Computed values

crystal	symmetry	system	method	remark	result
monoclinic SSeTa	Pm, #6	-	r2SCAN+rVV10	doubtful: the cells may differ in a second way, such as a distortion that only some of them made, so their differences needn't come from the stated change	density of states within about 0.4 eV of the Fermi level 0.494 states/eV per atom
rhombohedral Hf4N5Sc	R-3m, #166	-	hybrid DFT (HSE06)	-	density of states within about 0.4 eV of the Fermi level 0.222 states/eV per atom
Ba2AgCu	P-1	-	DFT (r2SCAN)	-	density of states within about 0.4 eV of the Fermi level 0.713 states/eV per atom
tetragonal manganese distannide (MnSn2)	I4/mcm, #140	Y_Sn center, on 1 of 16 sublattice sites	hybrid DFT (HSE06)	-	density of states within about 0.4 eV of the Fermi level 0.423 states/eV per atom; spin polarisation near the Fermi level -13.75 %; net spin moment of the cell 32.09 μB; largest spin moment on one atom 4.336 μB
hexagonal Ge3NZr5	P6_3/mcm, #193	V_N^{×} center, calculated in a cell of 36 atoms	HISS	-	density of states within about 0.4 eV of the Fermi level 0.356 states/eV per atom
cubic CoGeMn2	F-43m, #216	Hf_Co center, on 1 of 8 sublattice sites	DFT (PBEsol)	doubtful	density of states within about 0.4 eV of the Fermi level 0.836 states/eV per atom; largest spin moment on one atom 2.657 μB
rhombohedral ordered Hf0.5Zr0.5Ge	R-3m, #166	Zr_Hf^{×} center, calculated in a cell of 28 atoms	WC	-	density of states within about 0.4 eV of the Fermi level 0.277 states/eV per atom
tetragonal Al4CaIrSi2	P4/mmm, #123	-	OFR2	-	density of states within about 0.4 eV of the Fermi level 0.216 states/eV per atom
Ba2UCoO6	Fm-3m	-	PBEsol+SOC	doubtful	density of states within about 0.4 eV of the Fermi level 0.512 states/eV per atom
tetragonal Ag5MgY2	I4/mmm, #139	V_Ag^{×} center (next to 8 Ag, 4 Mg and 2 Y), calculated in a cell of 32 atoms	DFT (r2SCAN)	-	density of states within about 0.4 eV of the Fermi level 0.514 states/eV per atom
tetragonal La2Pd5Zn2	P4/mmm, #123	Ba_La center (16-fold site), on 1 of 8 sublattice sites	DFT (PBEsol)	-	density of states within about 0.4 eV of the Fermi level 0.403 states/eV per atom
rock-salt InAs	Fm-3m	Sn substituting for In, 1 in 16	DFT (LDA)	-	density of states within about 0.4 eV of the Fermi level 0.531 states/eV per atom